{"compound": "Li3Cu2", "space_group": "Fmmm", "method": "vdW-DF-cx", "electronic DOS in a window of about ±0.4 eV centered on the Fermi energy [states/eV per atom]": 0.359}
{"compound": "In4NP2As", "space_group": "Pmm2", "method": "HSE03", "electronic DOS in a window of about ±0.4 eV centered on the Fermi energy [states/eV per atom]": 0.025}
{"compound": "ScMnAu4", "space_group": "P4/mmm", "method": "v2-sregTM", "electronic DOS in a window of about ±0.4 eV centered on the Fermi energy [states/eV per atom]": 0.360, "spin polarisation in the vicinity of the Fermi level [%]": 2.87, "maximum site-projected spin moment [μ_B]": 3.962}
{"compound": "SrPdAs", "space_group": "I41md", "method": "rSCAN", "electronic DOS in a window of about ±0.4 eV centered on the Fermi energy [states/eV per atom]": 0.425}
{"compound": "AgAuSn4Bi6", "space_group": "P1", "method": "hybrid DFT (HSE06)", "electronic DOS in a window of about ±0.4 eV centered on the Fermi energy [states/eV per atom]": 0.151, "energy relative to the composition-weighted average of AgSn2Bi3 and AuSn2Bi3 in their Cc forms [meV atom⁻¹]": 0.279}
{"compound": "La3Y2Ta2O12", "space_group": "Cm", "method": "DFT (PBEsol)", "remark": "doubtful: a missing or small moment may come from starting with too little spin, or none", "electronic DOS in a window of about ±0.4 eV centered on the Fermi energy [states/eV per atom]": 0.096}
{"compound": "In3Sn2PbSb3", "space_group": "R3", "method": "DFT (LDA)", "electronic DOS in a window of about ±0.4 eV centered on the Fermi energy [states/eV per atom]": 0.408}
{"compound": "Y3HfAl8", "space_group": "P3m1", "method": "AM05", "electronic DOS in a window of about ±0.4 eV centered on the Fermi energy [states/eV per atom]": 0.512}
{"compound": "Zr2VC3", "space_group": "P4/mmm", "system": "constrained to the Ta2VC3 lattice", "method": "hybrid DFT (HSE06)", "electronic DOS in a window of about ±0.4 eV centered on the Fermi energy [states/eV per atom]": 0.252}
{"compound": "MoSn2", "space_group": "I4/mcm", "method": "r2SCAN+SOC", "electronic DOS in a window of about ±0.4 eV centered on the Fermi energy [states/eV per atom]": 0.439}
{"compound": "Zr4GeSi", "space_group": "I422", "method": "WC", "electronic DOS in a window of about ±0.4 eV centered on the Fermi energy [states/eV per atom]": 0.608}
{"compound": "HfZr3V4Ge4", "space_group": "I4mm", "method": "DFT (r2SCAN)", "electronic DOS in a window of about ±0.4 eV centered on the Fermi energy [states/eV per atom]": 0.454}
{"compound": "WC-type niobium(III) nitride", "method": "AM05", "electronic DOS in a window of about ±0.4 eV centered on the Fermi energy [states/eV per atom]": 0.157}
{"compound": "NiCoS2", "space_group": "P-4m2", "system": "+1.5% uniaxial strain along [100], other dimensions held", "method": "mBEEF", "electronic DOS in a window of about ±0.4 eV centered on the Fermi energy [states/eV per atom]": 0.690, "spin polarisation in the vicinity of the Fermi level [%]": 7.76, "maximum site-projected spin moment [μ_B]": 1.972}
{"compound": "Sr2Ni3AuZn4", "space_group": "Amm2", "method": "r2SCAN+rVV10", "electronic DOS in a window of about ±0.4 eV centered on the Fermi energy [states/eV per atom]": 0.500}
{"compound": "Pt10InGa", "space_group": "C2/m", "method": "WC", "electronic DOS in a window of about ±0.4 eV centered on the Fermi energy [states/eV per atom]": 0.834}
{"compound": "LaZnSi", "space_group": "P-6m2", "method": "OFR2", "electronic DOS in a window of about ±0.4 eV centered on the Fermi energy [states/eV per atom]": 0.636}
{"compound": "V6Mo3MnCr2", "space_group": "Cmmm", "system": "uniaxial strain ε = +2.4% along [010]", "method": "hybrid DFT (HSE06)", "electronic DOS in a window of about ±0.4 eV centered on the Fermi energy [states/eV per atom]": 0.581}
{"compound": "MnAl4", "space_group": "Im-3m", "method": "DFT (PBEsol)", "electronic DOS in a window of about ±0.4 eV centered on the Fermi energy [states/eV per atom]": 0.548, "maximum phonon frequency at Γ (simulation cell) [cm-1]": 441.7, "maximum site-projected spin moment [μ_B]": 0.870}
{"compound": "Tl2O2ClI", "space_group": "Pmm2", "method": "DFT (LDA)", "electronic DOS in a window of about ±0.4 eV centered on the Fermi energy [states/eV per atom]": 0.153}
{"compound": "Ta3AgAu", "space_group": "I4mm", "method": "r2SCAN+SOC", "electronic DOS in a window of about ±0.4 eV centered on the Fermi energy [states/eV per atom]": 0.574, "energy relative to the composition-weighted average of Ta3Au2 and Ta3Ag2 in their I4/mmm forms [meV atom⁻¹]": -5.908}
{"compound": "SrTaP2O8", "space_group": "C2/m", "system": "biaxially strained by -1% in the (001) plane", "method": "DFT (r2SCAN)", "electronic DOS in a window of about ±0.4 eV centered on the Fermi energy [states/eV per atom]": 0.299, "ΔE vs. the undeformed cell [meV atom⁻¹]": 0.839, "direction-averaged in-plane stress σip (positive for tension) [GPa]": -1.003}
{"compound": "Co2HfGe2", "space_group": "I4/mmm", "method": "DFT (r2SCAN)", "electronic DOS in a window of about ±0.4 eV centered on the Fermi energy [states/eV per atom]": 0.592, "maximum phonon frequency at Γ (simulation cell) [cm-1]": 350.2}
{"compound": "HfZrMg10", "space_group": "C2/m", "method": "DFT (PBEsol)", "electronic DOS in a window of about ±0.4 eV centered on the Fermi energy [states/eV per atom]": 0.655, "maximum phonon frequency at Γ (simulation cell) [cm-1]": 273.5, "energy relative to the composition-weighted average of HfMg5 and ZrMg5 in their Cmmm forms [meV atom⁻¹]": 0.281}